According to RPBE//r2SCAN+rVV10, the reaction C4H12NSi* + H2O → C4H13NOSi + H* at a full inhibitor layer of bis(dimethylamino)dimethylsilane (bound by SiMe2(NMe2)2 → SiC4H12N* + C2H6N*; 1.1 per nm²) on bare TiN(100) slab (1.78 nm² cell) (remark: r2SCAN+rVV10 missed its lab check on layers' densities and losses; from a constrained structure, not a true saddle; its electronic state is in doubt) has a transition-state energy (relative to the separated reactants) of 2.19 eV. At the HSE06-D3(BJ)//r2SCAN+rVV10 level, the reaction [CHO2]* + Mo(CO)6 → [CHO2]Mo(CO)5* + CO at a full inhibitor layer of HCOOH (bound by HCOOH + OH* → CHO2* + H2O; 4.5 per nm²), less one molecule per cell, on non-crystalline Al2O3 with 7.2 surface OH groups per square nanometer (1.11 nm² cell) (remark: not checked against measurements; an unconfirmed saddle; one patch of a glass that a learned potential made; the slab has a lower form) shows a transition-state energy (relative to the separated reactants) of 0.68 eV and an activation barrier (from the adsorbed state) of 1.41 eV. According to HSE06-D3(BJ)//r2SCAN+rVV10, the reaction [C6H6N]* + MoCl5 → Cl* + [C6H6N]MoCl4 at a full inhibitor layer of aniline (bound by aniline + OH* → C6H6N* + H2O; 2.7 per nm²) on non-crystalline TiO2 with 4.1 surface OH groups per square nanometer (1.46 nm² cell) (remark: not checked against measurements; from a constrained structure, not a true saddle; one patch of a glass that a learned potential made; the products lie above the transition state) has a transition-state energy (relative to the separated reactants) of -1.55 eV. According to rev-vdW-DF2 on r2SCAN+rVV10 geometries, the reaction Hf-O + H2 → Hf-H + H-O of one molecule with one Hf-O bond in amorphous HfSiO4 network (at one 2.1 Å bond picked for a low transition state, with the attacked Hf bonded to 5 O, and the leaving O to 3 Hf at angles of 97° and 108° to the bond) (remark: barely checked against measurements; a learned potential made the glass; probably about 0.2 eV too low, to judge by coupled cluster on molecules; the search is unsure in glasses with a metal; the attacked bond doesn't fully break) has a transition-state energy (relative to the free gas and the empty glass) of 1.00 eV and an activation barrier (from the molecule's lowest state beside the bond) of 1.00 eV. At the HSE06-D3(BJ)//r2SCAN+rVV10 level, the reaction MoOF4 → MoOF3* + F* on hydroxylated monoclinic ZrO2(-111) with 4.5 bridging OH nm⁻² (1.33 nm² cell) (remark: r2SCAN+rVV10 missed its lab check on barriers) shows a transition-state energy (relative to the separated reactants) of -1.62 eV. According to rev-vdW-DF2//r2SCAN+rVV10, the reaction Ru(tmm)(CO)3 → Ru(tmm)(CO)2* + CO* (Ru(tmm)(CO)3 = tricarbonyl(trimethylenemethane)ruthenium) at a full inhibitor layer of pyridine (bound by pyridine → C5H4N* + ½ H2; 4.6 per nm²) on clean Mo(110) (1.54 nm² cell) (remark: not checked against measurements; from a constrained structure, not a true saddle) has a transition-state energy (relative to the separated reactants) of 2.84 eV, an activation barrier (from the adsorbed state) of 3.26 eV and a shift of the transition-state energy by the inhibitor (inhibited less uninhibited surface, each at its best site) of 7.59 eV. According to r2SCAN on r2SCAN+rVV10 geometries, the reaction Si-O + NH3 → Si-NH2 + H-O of one molecule with one Si-O bond in amorphous Si4O5N2 (at one 1.61 Å bond picked as typical, with the attacked Si bonded to 3 O and 1 N, and the leaving O to 2 Si at an angle of 131° to the bond) (remark: barely checked against measurements; a learned potential made the glass; probably about 0.2 eV too low, to judge by coupled cluster on molecules; the attacked bond doesn't fully break) has a transition-state energy (relative to the free gas and the empty glass) of 2.12 eV and an activation barrier (from the molecule's lowest state beside the bond) of 1.79 eV. At the rev-vdW-DF2//r2SCAN+rVV10 level, the reaction N-H* + Ru(EtCp)2 → N-Ru(EtCp)* + EtCpH (Ru(EtCp)2 = bis(ethylcyclopentadienyl)ruthenium) at a full inhibitor layer of methanesulfonic acid (bound by MeSO3H + NH2* → CH3SO3* + NH3; 3.4 per nm²) on a-Si3N4 with an areal density of 4.3 per nm² for NH2 and 4.3 per nm² for NH (1.16 nm² cell) (remark: not checked against measurements; a higher saddle may lie on the way; its edge-sharing tetrahedra may be unusually reactive; one patch of a glass that a learned potential made; the slab has a lower form) shows a transition-state energy (relative to the separated reactants) of 3.80 eV, an activation barrier (from the adsorbed state) of 4.48 eV and a shift of the transition-state energy by the inhibitor (inhibited less uninhibited surface, each at its best site) of 2.17 eV. According to rev-vdW-DF2 on r2SCAN+rVV10 geometries, the reaction Si-O + HF → Si-F + H-O of one molecule with one Si-O bond in porous OSG low-k dielectric (SiCOH) with Si:CH3 = 3:2 (represented by Si27C18O45H54) (at one 1.63 Å bond picked for a low product, with the attacked Si bonded to 3 O and 1 C, and the leaving O to 2 Si at an angle of 138° to the bond) (remark: barely checked against measurements; the glass is a bond-switching model; probably about 0.2 eV too low, to judge by coupled cluster on molecules; the highest of 2 saddles) has a transition-state energy (relative to the free gas and the empty glass) of 0.81 eV and an activation barrier (from the molecule's lowest state beside the bond) of 1.15 eV. According to rev-vdW-DF2//r2SCAN+rVV10, the reaction O-H* + MoCl5 → O-MoCl4* + HCl at a full inhibitor layer of bis(dimethylamino)dimethylsilane (bound by SiMe2(NMe2)2 + H* → SiC4H12N* + C2H7N; 0.7 per nm²) on methylated amorphous SiO2 with 2.8 Si-CH3/nm² and 1.4 OH/nm² (model of SiOCH) (1.45 nm² cell) (remark: not checked against measurements; its electronic state is in doubt; one patch of a glass that a learned potential made; the slab may have a lower form) has a transition-state energy (relative to the separated reactants) of 1.54 eV and a shift of the transition-state energy by the inhibitor (inhibited less uninhibited surface, each at its best site) of 1.60 eV. According to rev-vdW-DF2 on r2SCAN+rVV10 geometries, the reaction Ti-O + H2O → Ti-OH + H-O of one molecule with one Ti-O bond in amorphous SrTiO3 network (at one 1.8 Å bond picked for a low transition state, with the attacked Ti bonded to 5 O, and the leaving O to 1 Ti and 3 Sr at angles of 100°, 100° and 106° to the bond) (remark: barely checked against measurements; a learned potential made the glass; other bonds change too; probably about 0.2 eV too low, to judge by coupled cluster on molecules; the search is unsure in glasses with a metal; the attacked bond doesn't fully break; a higher saddle may lie on the way) has a transition-state energy (relative to the free gas and the empty glass) of -0.36 eV. According to optB88-vdW//r2SCAN+rVV10, the reaction O-H* + Ru(EtCp)2 → O-Ru(EtCp)* + EtCpH (Ru(EtCp)2 = bis(ethylcyclopentadienyl)ruthenium) at a full inhibitor layer of acetylacetone (enol) (bound by Hacac + OH* → C5H7O2* + H2O; 2.8 per nm²), less one molecule per cell, on wurtzite-structure (B4) CoO(0001) with 5.7 bridging OH per nm², standing in for the native oxide of cobalt (1.40 nm² cell) (remark: not checked against measurements; an unconfirmed saddle; other bonds change too; this method nearly closes the oxide's gap) has a transition-state energy (relative to the separated reactants) of 1.64 eV, an activation barrier (from the adsorbed state) of 2.66 eV and a shift of the transition-state energy by the inhibitor (inhibited less uninhibited surface, each at its best site) of 1.01 eV. At the rev-vdW-DF2//r2SCAN+rVV10 level, the reaction CoCp(CO)2 → C7H4CoO2* + H* (by C-H scission; CoCp(CO)2 = dicarbonyl(cyclopentadienyl)cobalt) at a full inhibitor layer of butanethiol (bound by BuSH → C4H9S* + ½ H2; 5.7 per nm²) on clean Ru(0001) (1.57 nm² cell) (remark: not checked against measurements; a higher saddle may lie on the way; an unconfirmed saddle; the inhibitors move aside, over an unknown barrier) shows a transition-state energy (relative to the separated reactants) of 2.86 eV, an activation barrier (from the adsorbed state) of 3.19 eV and a shift of the transition-state energy by the inhibitor (inhibited less uninhibited surface, each at its best site) of 5.58 eV. According to rev-vdW-DF2//r2SCAN+rVV10, the reaction [C6H6N]* + HfCl4 → Cl* + [C6H6N]HfCl3 at a full inhibitor layer of aniline (bound by aniline + OH* → C6H6N* + H2O; 4.2 per nm²), less one molecule per cell, on non-crystalline HfO2 with 6.7 surface OH groups per square nanometer (1.19 nm² cell) (remark: not checked against measurements; from a constrained structure, not a true saddle; one patch of a glass that a learned potential made; the products lie above the transition state) has a transition-state energy (relative to the separated reactants) of 0.01 eV. At the r2SCAN+rVV10 level, the reaction P=O + NH3 → P(NH2)-OH of one molecule with one P=O bond in Si28B6P4O75 model of BPSG with three B and two P for every 14 Si (at one 1.45 Å bond picked for a low transition state, with the attacked P bonded to O at 1.45, O at 1.56, O at 1.57 and O at 1.58 Å, and the double bond's O to P at 1.45 Å, the 1st of 2 such) (remark: barely checked against measurements; the glass is a bond-switching model; probably about 0.2 eV too low, to judge by coupled cluster on molecules) shows a transition-state energy (relative to the free gas and the empty glass) of 0.92 eV and an activation barrier (from the molecule's lowest state beside the bond) of 1.49 eV. At the RPBE//r2SCAN+rVV10 level, the reaction Mo(cht)(CO)3 → Mo(cht)(CO)2* + CO* (Mo(cht)(CO)3 = tricarbonyl(cycloheptatriene)molybdenum) on bare Cu(111) (0.88 nm² cell) (remark: r2SCAN+rVV10 missed its lab check on barriers; a higher saddle may lie on the way) shows a transition-state energy (relative to the separated reactants) of 1.91 eV. According to rev-vdW-DF2//r2SCAN+rVV10, the reaction [C5H14NSi]* + CoCp2 → C5H5* + [C5H14NSi]Co(C5H5)* (CoCp2 = bis(cyclopentadienyl)cobalt) at a full inhibitor layer of (dimethylamino)trimethylsilane (bound by SiMe3(NMe2) → SiC5H14N* + ½ H2; 2.0 per nm²), less one molecule per cell, on bare Co(0001) (1.47 nm² cell) (remark: not checked against measurements; from a constrained structure, not a true saddle) has a transition-state energy (relative to the separated reactants) of 1.83 eV and an activation barrier (from the adsorbed state) of 2.97 eV. At the HSE06-D3(BJ)//r2SCAN+rVV10 level, the reaction O-[C3H9Si]* + HfCl4 → O-HfCl3* + [C3H9Si]Cl at a full inhibitor layer of (dimethylamino)trimethylsilane (bound by SiMe3(NMe2) + H* → SiC3H9* + C2H7N; 3.9 per nm²) on non-crystalline Ta2O5 with 4.7 surface OH groups per square nanometer (1.27 nm² cell) (remark: not checked against measurements; a higher saddle may lie on the way; one patch of a glass that a learned potential made; the slab has a lower form) shows a transition-state energy (relative to the separated reactants) of 1.92 eV and an activation barrier (from the adsorbed state) of 2.49 eV. At the r2SCAN+rVV10 level, the reaction HfI4 → HfI3* + I* at a full inhibitor layer of pyridine (bound by pyridine → C5H4N* + ½ H2; 4.7 per nm²) on bare W(110) (1.48 nm² cell) (remark: not checked against measurements; from a constrained structure, not a true saddle; the inhibitors move aside, over an unknown barrier) shows a transition-state energy (relative to the separated reactants) of 0.05 eV, an activation barrier (from the adsorbed state) of 0.54 eV and a shift of the transition-state energy by the inhibitor (inhibited less uninhibited surface, each at its best site) of 5.25 eV. At the rev-vdW-DF2 on r2SCAN+rVV10 geometries level, the reaction Si-C + H2O → Si-OH + H-C of one molecule with one Si-C bond in hydrogenated a-SiC containing 42 atom % H (Si40C44H60 supercell) (at one 1.92 Å bond picked for a low transition state, with the attacked Si bonded to 1 H and 3 C, and the leaving C to 4 Si at angles of 82°, 110° and 130° to the bond) (remark: barely checked against measurements; the glass is a bond-switching model; probably about 0.2 eV too low, to judge by coupled cluster on molecules) shows a transition-state energy (relative to the free gas and the empty glass) of 1.10 eV and an activation barrier (from the molecule's lowest state beside the bond) of 0.97 eV. According to RPBE//r2SCAN+rVV10, the reaction Ru(chd)(CO)3 → C9H7O3Ru* + H* (by C-H scission; Ru(chd)(CO)3 = tricarbonyl(1,3-cyclohexadiene)ruthenium) on clean Pt(111) (1.07 nm² cell) (remark: r2SCAN+rVV10 missed its lab check on barriers; its electronic state is in doubt) has a transition-state energy (relative to the separated reactants) of 0.56 eV. At the HSE06-D3(BJ)//r2SCAN+rVV10 level, the reaction HfCl4 → HfCl3* + Cl* at a full inhibitor layer of (dimethylamino)trimethylsilane (bound by SiMe3(NMe2) + H* → SiC3H9* + C2H7N; 2.8 per nm²) on Cu2O(100) slab with 5.6 bridge-bonded OH per nm² (native Cu oxide model) (1.43 nm² cell) (remark: not checked against measurements) shows a transition-state energy (relative to the separated reactants) of 0.56 eV, an activation barrier (from the adsorbed state) of 1.05 eV and a shift of the transition-state energy by the inhibitor (inhibited less uninhibited surface, each at its best site) of 1.84 eV. According to HSE06-D3(BJ)//r2SCAN+rVV10, the reaction O-[C6H11]* + MoO2Cl2 → O-MoO2Cl* + [C6H11]Cl at a full inhibitor layer of 3-hexyne (bound by hexyne + H* → C6H11*; 2.7 per nm²), less one molecule per cell, on amorphous MoO3 with an OH density of 4.1 nm⁻², as a model of native Mo oxide (1.46 nm² cell) (remark: not checked against measurements; an unconfirmed saddle; one patch of a glass that a learned potential made) has a transition-state energy (relative to the separated reactants) of 1.45 eV and an activation barrier (from the adsorbed state) of 2.24 eV. According to HSE06-D3(BJ)//r2SCAN+rVV10 with a ωB97M-V cluster correction, the reaction Si-H* + RuCp2 → Si-Ru(C5H5)* + CpH (RuCp2 = bis(cyclopentadienyl)ruthenium) on Si(100)-2×1:H, with a single H on every dimer atom (1.18 nm² cell) (remark: r2SCAN+rVV10 missed its lab check on barriers) has a transition-state energy (relative to the separated reactants) of 1.40 eV. At the rev-vdW-DF2 on r2SCAN+rVV10 geometries level, the reaction Si-O + HF → Si-F + H-O of one molecule with one Si-O bond in amorphous Al2SiO5 network (lowest found in a search over such bonds) (remark: barely checked against measurements; a learned potential made the glass; probably about 0.2 eV too low, to judge by coupled cluster on molecules; the search is unsure in glasses with a metal; the molecule may have easier ways to react; the attacked bond doesn't fully break) shows a transition-state energy (relative to the free gas and the empty glass) of -0.09 eV. At the optB88-vdW//r2SCAN+rVV10 level, the reaction [C5H4N]* + HfCl4 → Cl* + [C5H4N]HfCl3* at a full inhibitor layer of pyridine (bound by pyridine → C5H4N* + H*; 3.8 per nm²), less one molecule per cell, on bare (001) face of TiSi2 in the C54 structure (Strukturbericht notation) (1.57 nm² cell) (remark: not checked against measurements; the slab has a lower form; the top may be a constrained point on the way into the layer) shows a transition-state energy (relative to the separated reactants) of -0.11 eV. According to PBE0-D3(BJ) on r2SCAN+rVV10 geometries, the reaction Al-N + NH3 → Al-NH2 + H-N of one molecule with one Al-N bond in amorphous AlN network (lowest found in a search over such bonds) (remark: barely checked against measurements; a learned potential made the glass; probably about 0.2 eV too low, to judge by coupled cluster on molecules; the search is unsure in glasses with a metal; the molecule may have easier ways to react; the attacked bond doesn't fully break) has a transition-state energy (relative to the free gas and the empty glass) of -0.19 eV. According to rev-vdW-DF2 on r2SCAN+rVV10 geometries, the reaction P-O + HF → P-F + H-O of one molecule with one P-O bond in Si32P4O74 supercell representing PSG with Si/P = 8 (at one 1.56 Å bond picked as typical, with the attacked P bonded to 4 O, and the leaving O to 1 P and 1 Si at an angle of 143° to the bond) (remark: barely checked against measurements; the glass is a bond-switching model; other bonds change too; probably about 0.2 eV too low, to judge by coupled cluster on molecules; the highest of 3 saddles; the H passes by way of another atom; a higher saddle may lie on the way) has a transition-state energy (relative to the free gas and the empty glass) of 0.87 eV and an activation barrier (from the molecule's lowest state beside the bond) of 1.41 eV. At the PBE0-D3(BJ) on r2SCAN+rVV10 geometries level, the reaction Si-O + H2 → Si-H + H-O of one molecule with one Si-O bond in non-crystalline silicon oxycarbide containing 9 atom % C but no H (simulation cell Si42C10O64) (at one 1.61 Å bond picked as typical, with the attacked Si bonded to 4 O, and the leaving O to 2 Si at an angle of 121° to the bond) (remark: barely checked against measurements; the glass is a bond-switching model; probably about 0.2 eV too low, to judge by coupled cluster on molecules; the attacked bond doesn't fully break) shows a transition-state energy (relative to the free gas and the empty glass) of 2.14 eV and an activation barrier (from the molecule's lowest state beside the bond) of 2.30 eV. At the r2SCAN on r2SCAN+rVV10 geometries level, the reaction Si-H + H2O → Si-OH + H2 of one molecule with one Si-H bond in hydrogenated amorphous silicon carbon nitride (SiCN:H) with 39 at.% H (model composition Si36N22C28H54) (at one 1.5 Å bond picked for a low transition state, with the attacked Si bonded to 1 H, 1 N and 2 C, and the leaving H to 1 Si) (remark: barely checked against measurements; the glass is a bond-switching model; probably about 0.2 eV too low, to judge by coupled cluster on molecules) shows a transition-state energy (relative to the free gas and the empty glass) of 1.38 eV and an activation barrier (from the molecule's lowest state beside the bond) of 1.70 eV. At the r2SCAN on r2SCAN+rVV10 geometries level, the reaction Si-CH3 + HF → Si-F + CH4 of one molecule with one Si-CH3 bond in organosilicate glass (SiCOH) with one methyl group to three Si (modelled as Si30C10O55H30) (at one 1.83 Å bond picked for a low product, with the attacked Si bonded to 3 O and 1 C, and the leaving C to 3 H and 1 Si at angles of 110°, 111° and 112° to the bond) (remark: barely checked against measurements; the glass is a bond-switching model; probably about 0.2 eV too low, to judge by coupled cluster on molecules) shows a transition-state energy (relative to the free gas and the empty glass) of 1.37 eV and an activation barrier (from the molecule's lowest state beside the bond) of 1.36 eV.